DFT results

compound; case; method; remark; transition level above valence band of amorphous In2O3 (+1/0) [eV]
N on O's site with added H near the interface of amorphous HfO2 on amorphous In2O3; 0.6 Å into the amorphous In2O3 from interface 1; hybrid DFT (HSE06); "one site in one model; a metastable level; the glass itself may hold the carrier; the passivant doesn't stay bonded at the defect; its depth differs with its charge; this method missed its lab check"; 1.50